At the HSE level, an O vacancy near the interface of SiO2 on Si(001) (3.1 Å into the amorphous SiO2 from interface 2, at a site bonded to 2 Si, Fermi level at the VBM of Si, against O2 molecules) (remark: one site in one model; probably a metastable form; the defect moves or rebonds away from this site; not converged with the cell's size; not checked against measurements) shows a formation energy (charge +2) of 7.19 eV.

According to HSE, an O vacancy near the interface of amorphous HfO2 on amorphous In3GaZn2O8 (2.5 Å into the amorphous In3GaZn2O8 from interface 1, at a site bonded to 3 In + 1 Zn, Fermi level at the VBM of amorphous In3GaZn2O8, against O2 molecules) (remark: one site in one model; a lower structure may be missing; not checked against measurements) has a formation energy (charge +2) of -1.21 eV.

At the r2SCAN+rVV10//rev-vdW-DF2 level, AlH(CH3) on RuAl(100) with Al termination and an Ru precoverage of 22.3 per nm² (1.07 nm² surface supercell) (remark: the same calculation in rev-vdW-DF2 missed its lab check on clean surfaces; a bond is so stretched that an adsorbate may be little more than its pieces; the program warned about an electronic state; the layer is metastable) shows a formation energy (against Al(s) and CH4(g)) of -2.74 eV and a change in adsorption energy from the clean surface (positive if weaker) of -2.96 eV.

At the rev-vdW-DF2 level, TiHF3 adsorbed on Al-terminated γ-TiAl(110) (remark: this method missed its lab check) shows a formation energy (against Ti(s), HF(g) and H2(g)) of -6.53 eV.

At the r2SCAN+rVV10//rev-vdW-DF2 level, cyclo[C(CHC)CCCHCHCH] adsorbed on Ru(10-11) (remark: the same calculation in rev-vdW-DF2 missed its lab check) shows a formation energy (against CH4(g) and H2(g)) of 7.89 eV.

At the r2SCAN+rVV10//rev-vdW-DF2 level, CH2CNHCH2* on Co/Si-terminated CoSi(100) (remark: the same calculation in rev-vdW-DF2 missed its lab check; the slab's lower magnetic state isn't used) shows a formation energy (against CH4(g), NH3(g) and H2(g)) of 3.43 eV.

At the HISS level, interstitial chlorine in amorphous indium zinc oxide (In:Zn = 2:1) (site with chloride when q = -1, Cl–Zn and Cl–In bond lengths 2.43 and 2.55 Å respectively, n-type limit with EF at the CBM, vs. 1/2 Cl2) (remark: a learned potential made the glass; not checked against measurements; one site in one model) shows a formation energy (charge -1) of -0.90 eV.

At the HSE level, an O2 molecule at an interstitial site in amorphous InGaZnO with an In:Ga:Zn ratio of 2:3:1 (void-adjacent site, q = 0 geometry: triplet O2, d(O–In) = 2.56 Å, no metal bond on the second O, EF = E_CBM, referenced to gas-phase O2) (remark: a learned potential made the glass; not checked against measurements, and a related check on crystals missed; without dispersion; one site in one model) shows a formation energy (charge 0) of 1.26 eV, a formation energy (charge -1) of 0.70 eV and a formation energy (charge -2) of -0.07 eV.

At the r²SCAN level, F on O's site in amorphous In-Ga-Zn oxide (In:Ga:Zn = 1:2:1) (at an O site originally bonded to Ga at 1.88 Å, Ga at 1.93 Å, Ga at 1.98 Å, Fermi level at the conduction band minimum, against ½F2 and ½O2) (remark: a learned potential made the glass; not checked against measurements; one site in one model; in a larger cell the conduction band may take its electrons; includes a lasting rearrangement of the glass) shows a formation energy (charge -1) of 1.24 eV.

According to RPBE//rev-vdW-DF2, cyclo[CCHCHCHCHCH] adsorbed on Mo(321) precovered with 7.2 C per nm² (1.11 nm² surface supercell) (remark: the same calculation in rev-vdW-DF2 missed its lab check on clean surfaces; the surface itself rearranges; the layer rearranges into a higher form than its reference, and a lower one may exist) has a formation energy (against CH4(g) and H2(g)) of 7.36 eV and a change in adsorption energy from the clean surface (positive if weaker) of 0.64 eV.

At the rev-vdW-DF2 level, c-CCH2CH2CHCHCHCH2CH on IrAl(110) with mixed Al/Ir termination (remark: this method missed its lab check) shows a formation energy (against CH4(g) and H2(g)) of 7.30 eV.

According to HISS, an O2 molecule at an interstitial site in amorphous InGaZnO with an In:Ga:Zn ratio of 2:1:2 (void-adjacent site, q = 0 geometry: triplet O2, d(O–Zn) = 2.45 Å, no metal bond on the second O, EF = E_CBM, referenced to gas-phase O2) (remark: a learned potential made the glass; not checked against measurements, and a related check on crystals missed; without dispersion; one site in one model; includes a lasting rearrangement of the glass) has a formation energy (charge 0) of 1.51 eV.

At the rev-vdW-DF2 level, Cp adsorbed on Al/Ni-terminated NiAl(110) precovered with 0.6 Ni(Cp) per nm² (1.64 nm² surface supercell) (remark: this method missed its lab check on clean surfaces) shows a formation energy (against CH4(g) and H2(g)) of 5.41 eV.

At the r²SCAN level, a peroxide defect (q = +2) formed by hole self-trapping in amorphous Ga-Zn oxide with Ga:Zn = 1:1 (on atoms within a few Å of an O site at the top of the valence band, originally bonded to Zn at 1.86 Å, Ga at 1.97 Å, Zn at 2.01 Å, Zn at 2.01 Å, Fermi level at the conduction band minimum, against the perfect film) (remark: a learned potential made the glass; not checked against measurements, and a related check on crystals missed; one site in one model; the holes would rather be in the valence band) shows a formation energy (charge +2) of 3.10 eV.

At the rev-vdW-DF2 level, CCHCHCC adsorbed on Ir(211) (remark: this method missed its lab check) shows a formation energy (against CH4(g) and H2(g)) of 5.03 eV.

According to optB88-vdW//rev-vdW-DF2, adsorbed HCO on β-phase Mo2N(001) with a mixed Mo–N termination (remark: the same calculation in rev-vdW-DF2 missed its lab check) has a formation energy (against CH4(g), H2O(g) and H2(g)) of 0.36 eV.

According to HSE06 (relaxed in HSE06), F_i in amorphous InGaZnO4 with a low mass density of 5.24 g/cm³ (fluoride site at q = -1, bond lengths F–Ga 1.96 Å, F–In 2.38 and 2.54 Å, Fermi level at the CBM, relative to ½F2) (remark: a learned potential made the glass; not checked against measurements; one site in one model) has a formation energy (charge -1) of -3.23 eV.

At the r²SCAN level, a water interstitial (H2O or 2 OH) in amorphous In-Ga-Zn oxide of atomic ratio In:Ga:Zn = 5:1:3 (at a site beside a void where it rests at charge 0 as two hydroxyls, with O bonded to Zn at 1.93 Å, In at 2.14 Å, and O bonded to In at 2.18 Å, Zn at 2.22 Å, In at 2.25 Å, Fermi level at the conduction band minimum, against water vapour) (remark: a learned potential made the glass; not checked against measurements, and a related check on crystals missed; without dispersion; one site in one model) shows a formation energy (charge 0) of -0.75 eV.

At the HSE level, the self-trapped-hole peroxide state (q = +2) in a-In-Ga-Zn-O with In:Ga:Zn = 1:3:6 (on atoms within a few Å of an O site at the VBM, initial O–Zn bond lengths 1.87, 1.91 and 1.92 Å, EF at the CBM, relative to the pristine film) (remark: a learned potential made the glass; not checked against measurements, and a related check on crystals missed; one site in one model) shows a formation energy (charge +2) of 4.24 eV.

According to rev-vdW-DF2, CH3C/HfSi(210) (Si termination, lattice parameters b < c < a) (remark: this method missed its lab check) has a formation energy (against CH4(g) and H2(g)) of 1.63 eV.

At the r²SCAN level, interstitial oxygen in amorphous indium gallium oxide (In:Ga = 3:1) (site forming a peroxide O–O dimer in charge state 0, first O bound to In (2.20, 2.24 Å), second to Ga (1.89 Å) and In (2.14 Å), Fermi energy at the conduction band edge, with respect to ½O2) (remark: a learned potential made the glass; not checked against measurements, and a related check on crystals missed; one site in one model) shows a formation energy (charge 0) of 0.61 eV and a formation energy (charge -2) of -0.23 eV.

According to optB88-vdW//rev-vdW-DF2, SiClOH adsorbed on the Si-terminated (10-11) surface of hexagonal MoSi2 (remark: the same calculation in rev-vdW-DF2 missed its lab check) has a formation energy (against H2O(g), SiH4(g), HCl(g) and H2(g)) of -2.60 eV.

At the DD-PBE0 level, Cl on O's site in amorphous In-Zn oxide (In:Zn = 1:1) (mean over sites, Fermi level at the conduction band minimum, against ½Cl2 and ½O2) (remark: a learned potential made the glass; not checked against measurements; the sites that gave a value needn't be typical; some sites trap no further electrons; some of its traps are shallow in r2SCAN, and may ionise in a larger cell) shows a formation energy (charge -1) of 3.03 eV.

At the HSE level, the Cl_O defect in amorphous Ga2O3 (averaged across sites, EF at the CBM, relative to half the Cl2 and half the O2 energies) (remark: a learned potential made the glass; not checked against measurements) shows a formation energy (charge +1) of 3.63 eV and a formation energy (charge -1) of 3.52 eV.

According to r2SCAN+rVV10//rev-vdW-DF2, CH3CH* on Si/Ti-terminated Ti5Si3(0001) (remark: the same calculation in rev-vdW-DF2 missed its lab check; run without spin, with rev-vdW-DF2's change with spin added; the program warned about an electronic state) has a formation energy (against CH4(g) and H2(g)) of 0.52 eV.

According to r2SCAN+rVV10//rev-vdW-DF2, the Al(CH3)/Pt(111) adsorption system (remark: the same calculation in rev-vdW-DF2 missed its lab check) has a formation energy (against Al(s), CH4(g) and H2(g)) of -2.13 eV.

At the HSE level, substitutional N at the O site in a-InGaZnO with In:Ga:Zn = 1:4:1 (O position with an original first shell of Ga at 1.91 Å, Zn at 1.92 Å and In at 2.44 Å, EC − EF = 0, w.r.t. ½N2 and ½O2) (remark: a learned potential made the glass; not checked against measurements, and a related check on crystals missed; a single hole may be bound too weakly; one site in one model) shows a formation energy (charge 0) of 4.36 eV.

According to HISS, interstitial oxygen in amorphous indium gallium oxide (In:Ga = 2:1) (peroxide dumbbell when relaxed at charge 0, O–Ga 2.07 Å and O–In 2.31/2.55 Å at one end, O–In 2.14/2.19 Å at the other, εF at CBM, vs. ½O2) (remark: a learned potential made the glass; not checked against measurements, and a related check on crystals missed; one site in one model) has a formation energy (charge 0) of 0.75 eV and a formation energy (charge -2) of -1.50 eV.

According to r2SCAN+rVV10//rev-vdW-DF2, the CH3C(CH)CH3/W(110) adsorption system (remark: the same calculation in rev-vdW-DF2 missed its lab check) has a formation energy (against CH4(g) and H2(g)) of 1.98 eV.

According to HISS, an N vacancy near the interface of SiO2 on GaN(1-100) (0.6 Å into the GaN from interface 2, at a site bonded to 3 Ga + 1 Si, Fermi level at the VBM of GaN, against N2 molecules) (remark: one site in one model; the defect moves or rebonds away from this site; not checked against measurements) has a formation energy (charge +1) of 0.63 eV and a formation energy (charge 0) of 4.27 eV.

According to HSE06 (relaxed in HSE06), interstitial fluorine in amorphous indium zinc oxide (In:Zn = 5:1) (fluoride site in the -1 state, F bound to 3 In (2.18, 2.21, 2.23 Å), EF at the CB edge, vs. ½F2) (remark: a learned potential made the glass; not checked against measurements; one site in one model) has a formation energy (charge -1) of -2.95 eV.

According to RPBE//rev-vdW-DF2, the CH3C(N)NC(CH2)CO/Cu(111) adsorption system (remark: the same calculation in rev-vdW-DF2 missed its lab check) has a formation energy (against CH4(g), H2O(g), NH3(g) and H2(g)) of 10.79 eV.